r2SCAN+rVV10 gives a Cl atom (bonded to P of the surface) of reacted Cl2 (split into Cl (on In) and Cl (on P)) on bare InP(110) (coverage 0.68 per nm²) (remark: other products may be lower) an adsorbate–surface Cl–P bond length of 2.08 angstrom and a height above the topmost non-hydrogen atom of the adsorbate-free surface of 1.1 angstrom.
r2SCAN+rVV10 gives a Cl atom (bonded to P; one of 3 alike) of intact adsorbed PCl3 on clean Si(100)-p(2×2) with buckled dimers (θ = 0.85 nm⁻²) (remark: at best metastable, as a reacted form is lower) a length of the Cl–P bond of 2.01 angstrom and a height above the topmost non-hydrogen atom of the adsorbate-free surface of 2.8 angstrom.
r2SCAN+rVV10 predicts that a Cl atom (in Cl2P; bonded to P; accepting an H bond from O; one of 2 alike) of reacted PCl3 (split into Cl2P (on O) and HCl (with H from the slab, with no bond to the surface)) on hydroxylated α-Al₂O₃(0001) slab carrying 15.3 bridging OH groups per square nanometer of surface (θ = 0.73 nm⁻²) (remark: other products may be lower) has a length of the Cl–P bond of 2.16 angstrom, a length of the hydrogen bond accepted from oxygen, measured between H and the acceptor of 2.31 angstrom and a height above the topmost non-hydrogen atom of the adsorbate-free surface of 2.7 angstrom.